First-principles data

* Ti₄MoC₅ (R3̄m), nitrogen substitutional on carbon (N_C) (site 1 of 3), 1 in 20: r²SCAN+SOC density of states N(E) averaged over approximately EF ± 0.4 eV 0.269 states/eV per atom
* HfIr₂Zn (Fm3̄m), aluminum substitutional on zinc (Al_Zn), 1 in 8: r²SCAN+SOC (remark: doubtful) density of states N(E) averaged over approximately EF ± 0.4 eV 0.365 states/eV per atom
* Nb3As2P (Imm2), neutral As-on-P antisite, 36-atom cell: HSE06 density of states N(E) averaged over approximately EF ± 0.4 eV 0.173 states/eV per atom
* Hf₂MnPd₉ (P4/mmm), niobium substitutional on hafnium (Nb_Hf), 1 in 4: PBEsol density of states N(E) averaged over approximately EF ± 0.4 eV 0.388 states/eV per atom, electron spin polarization in an energy window around EF 20.09 %, cell spin magnetic moment 8.905 Bohr magnetons, maximum atom-resolved spin moment 4.067 Bohr magnetons
* Li₄Fe₃CoO₈ (C2/m), neutral antisite lithium on the iron sublattice (Li_Fe) (site 2 of 2), 32-atom cell: PBEsol (remark: doubtful: the cells may be in different spin or electronic states, so their differences needn't come from the stated change) density of states N(E) averaged over approximately EF ± 0.4 eV 0.424 states/eV per atom, electron spin polarization in an energy window around EF -89.28 %, cell spin magnetic moment 7 Bohr magnetons, maximum atom-resolved spin moment 1.178 Bohr magnetons
* Ti₂Rh₆B (Fm3̄m), tantalum substitutional on titanium (Ta_Ti), 1 in 8: LDA density of states N(E) averaged over approximately EF ± 0.4 eV 0.537 states/eV per atom
* titanium monosulphide (P6̄m2), oxygen substitutional on sulfur (O_S), 1 in 18: HISS density of states N(E) averaged over approximately EF ± 0.4 eV 0.111 states/eV per atom
* Ta₃B₂ (P4/mbm), silver substitutional on tantalum (Ag_Ta) (6-fold site), 1 in 24: r²SCAN density of states N(E) averaged over approximately EF ± 0.4 eV 0.292 states/eV per atom
* Ta₃Si₂ (P4/mbm), neutral hydrogen interstitial (Hᵢ), 30-atom cell: PBEsol density of states N(E) averaged over approximately EF ± 0.4 eV 0.523 states/eV per atom
* MgZnF2 (R-3m): HSE06 density of states N(E) averaged over approximately EF ± 0.4 eV 0.117 states/eV per atom
* LaNiN (P4₂/mmc): HSE06 density of states N(E) averaged over approximately EF ± 0.4 eV 0.181 states/eV per atom
* CoAu2In2 (P3m1): PBEsol density of states N(E) averaged over approximately EF ± 0.4 eV 0.764 states/eV per atom, electron spin polarization in an energy window around EF -43.77 %, maximum atom-resolved spin moment 1.065 Bohr magnetons
* Mn₅ZnGa₄ (P4/mmm): r²SCAN density of states N(E) averaged over approximately EF ± 0.4 eV 0.499 states/eV per atom, electron spin polarization in an energy window around EF -28.16 %, maximum atom-resolved spin moment 3.346 Bohr magnetons
* AuCu2Sn3 (P-3m1), neutral Sn vacancy (site 1 of 3), 36-atom cell: HSE06 density of states N(E) averaged over approximately EF ± 0.4 eV 0.304 states/eV per atom
* PdCu4 (P42/m), Li substituting for Cu (site 2 of 4), 1 in 32: MS1 density of states N(E) averaged over approximately EF ± 0.4 eV 0.321 states/eV per atom
* Ti₃GaC (R3̄m), lead substitutional on gallium (Pb_Ga), 1 in 7: HSEsol density of states N(E) averaged over approximately EF ± 0.4 eV 0.438 states/eV per atom
* MoAl5 (R-3c), In substituting for Mo, 1 in 8: HSE06 density of states N(E) averaged over approximately EF ± 0.4 eV 0.286 states/eV per atom
* Au5AgZn4 (P4/mmm), Sn substituting for Zn (8-fold site), 1 in 16: r²SCAN density of states N(E) averaged over approximately EF ± 0.4 eV 0.248 states/eV per atom
* HfZr2TiTe8 (P2/m): r²SCAN+D3(BJ) density of states N(E) averaged over approximately EF ± 0.4 eV 0.337 states/eV per atom
* La5Sb3 (P63/mcm): PBEsol density of states N(E) averaged over approximately EF ± 0.4 eV 1.040 states/eV per atom
* Ta₄VN₅ (P6̄m2), neutral boron interstitial (Bᵢ), 40-atom cell: BEEF-vdW density of states N(E) averaged over approximately EF ± 0.4 eV 0.203 states/eV per atom
* AuSnAs (P3m1), bismuth substitutional on tin (Bi_Sn), 1 in 9: BEEF-vdW density of states N(E) averaged over approximately EF ± 0.4 eV 0.516 states/eV per atom
* HfZr₄TiN₆ (Pm), carbon substitutional on nitrogen (C_N) (next to 2 Ti and 4 Zr), 1 in 12: PBEsol density of states N(E) averaged over approximately EF ± 0.4 eV 0.328 states/eV per atom
* C15 NbCo₂ (Fd3̄m), molybdenum substitutional on niobium (Mo_Nb), 1 in 8: PBEsol density of states N(E) averaged over approximately EF ± 0.4 eV 1.552 states/eV per atom